Simulation summary

r²SCAN predicts that CePd2Sn2 (space group #11) (remark: the magnetic order is undecided) has a net moment of 0.2 μB per atom.
r²SCAN gives LaMn<sub>4</sub>Si<sub>2</sub> (space group P4<sub>2</sub>/mnm) a density of 5.66 g/cm³, an energy above competing phases of 8 meV/atom, a cohesive energy of 4.18 eV/atom and a states at Fermi level of 0.42 per eV per atom.
r²SCAN predicts that the (310) surface of Zr5BN4 (space group I4/m) has a work function of 2.7 eV.
r2SCAN+U gives AgVO<sub>2</sub>(SeO<sub>3</sub>) (space group Pbcm) a density of 4.83 g/cm³ and an energy above competing phases of -14 meV/atom.
r²SCAN gives HfFe<sub>4</sub>As<sub>2</sub> (space group P4<sub>2</sub>/mnm) a largest atomic moment of 2.59 μB, a magnetisation of 1.16 T, a size of the spin polarisation at Fermi level of 58 % and a lead of parallel spins over the best other order of 57 meV per magnetic atom.
r²SCAN gives magnesiochromite (MgCr<sub>2</sub>O<sub>4</sub>) a net moment of 0.0 μB per atom.
r2SCAN+U gives spinel CoRh<sub>2</sub>O<sub>4</sub> a volume of 11 Å³ per atom.
r²SCAN gives NbVSnC (space group P-3m1) (NM calculation) an energy of formation of -0.4 eV per atom.
HSE predicts that Sn<sub>2</sub>O<sub>3</sub> (space group R-3) has a theoretical band gap of 3.5 eV.
r2SCAN with spin-orbit coupling in second variation predicts that kagome FeSn (space group P6/mmm) has an orbital moment of the most magnetic atom in r2SCAN of 0.061 μB.
the RPA on formation and cohesion (on r2SCAN's orbitals) predicts that TiPdGe (space group Pnma) has a cohesive energy by the RPA of 4.76 eV per atom.
r²SCAN predicts that Tl<sub>2</sub>HgSiTe<sub>4</sub> (space group I-42m) has an electronic permittivity by r2SCAN of 12.09.